[PET-OMAD-S (machine-learned potential)] Nb3Bi in Pm-3n: GH = 64.91 GPa, Young's modulus (Voigt–Reuss–Hill average) = 171.5 GPa, elastic modulus C11 = 270.1 GPa, elastic modulus C12 = 104.6 GPa, elastic modulus C44 = 55.14 GPa, highest phonon frequency at q = 0 for the cell used in the calculation = 212.0 cm⁻¹